Computed values

Task: estimate the revTPSS result for intermetallic MgYScPt2 (I-4m2) (remark: doubtful: it includes the strain energy of another functional's geometry).
Answer: enthalpy of formation -0.84 eV atom⁻¹

Q: What does GGA-PBEsol give for SrAl2P2 (P63/mmc)?
A: The enthalpy of formation is -0.72 eV atom⁻¹.

Q: What does r²SCAN give for IPRb4 (R-3m)?
A: The enthalpy of formation is -0.79 eV atom⁻¹.

Task: estimate the GGA-PBEsol result for scandium indium aluminum nitride (Sc2InAlN4) (P2/m).
Answer: enthalpy of formation -1.21 eV atom⁻¹

Task: estimate the LDA result for Ag2HgSe4Si (Pmn21) (remark: doubtful: it includes the strain energy of another functional's geometry).
Answer: enthalpy of formation -0.21 eV atom⁻¹

Q: What does HSE give for ZrPtCuAl (F-43m)?
A: The enthalpy of formation is -0.89 eV atom⁻¹.

Task: estimate the r2SCAN+rVV10 result for LaScIn2O6 (R-3) (remark: doubtful: it includes the strain energy of another functional's geometry).
Answer: enthalpy of formation -2.81 eV atom⁻¹

Task: estimate the LDA result for Rh2InSn (P4/mmm).
Answer: enthalpy of formation -0.41 eV atom⁻¹

Task: estimate the optB88-vdW result for In7P4Sb3 (R3m) (remark: doubtful: it includes the strain energy of another functional's geometry).
Answer: enthalpy of formation -0.11 eV atom⁻¹

Q: What does GGA-PBEsol give for GePV (P4/nmm)?
A: The enthalpy of formation is -0.40 eV atom⁻¹.

Task: estimate the OFR2 result for intermetallic Mg3Cu2In (P4/mmm).
Answer: enthalpy of formation -0.07 eV atom⁻¹

Q: What does RPA@r2SCAN give for BaFNSr (R3m)?
A: The enthalpy of formation is -1.92 eV atom⁻¹.

Task: estimate the PET-OMAD-S+D3(BJ) (machine-learned potential) result for MgZn2Te3 (Imm2).
Answer: enthalpy of formation -0.45 eV atom⁻¹

Q: What does MACE-MPA-0 (machine-learned potential) give for MgRh5 (P-62m)?
A: The enthalpy of formation is -0.12 eV atom⁻¹.

Task: estimate the MACE-MPA-0 (machine-learned potential) result for B3GaP4 (P3m1).
Answer: enthalpy of formation -0.22 eV atom⁻¹

Task: estimate the SevenNet-l3i5 (machine-learned potential) result for intermetallic Ag3ZnAl6 (P-3m1).
Answer: enthalpy of formation -0.03 eV atom⁻¹